monoclinic TlIn2N3O6 (C2, #5) by rSCAN (remark: doubtful: the cell and its end members may not have kept one structure) => enthalpy of mixing ΔH_mix from the P3121 end members TlNO2 and InNO2 -1.007 meV/atom